Na2TaNbO6 [P4/mmm] | LDA (remark: doubtful) | hole mass (harmonic mean over directions): 1.804 m_e
SnGeSi4N8 [Pm], [001] axis strained uniaxially by +3% | PBEsol | energy relative to the unstrained cell: 6.314 meV/atom | uniaxial stress, positive in tension: 6.199 GPa
Cu2AlB2 [Cmmm] | SevenNet-l3i5 (machine-learned potential) | formation energy: 0.10 eV/atom
Al3PAs2 [P3m1], constrained to the Ga3PAs2 lattice | GFN1-xTB (tight binding) | shear modulus (Hill average): 27.59 GPa | Young's modulus (Hill average): 68.02 GPa | elastic constant C11: 84.54 GPa | elastic constant C12: 25.28 GPa | elastic constant C13: 18.58 GPa | elastic constant C33: 88.21 GPa